Calculated properties

We ran r²SCAN+rVV10//rev-vdW-DF2 on the reaction HCOOH* → CHOH* + O* on Ru(0001) precovered with 1.3 dmbd per nm² (1.59 nm² cell, dmbd: 2,3-dimethylbutadiene) (remark: the same calculation in rev-vdW-DF2 missed its lab check on clean surfaces' barriers; any barrier to entering the layer is left out) and found that its transition-state energy relative to the gas-phase reactant is -0.36 eV.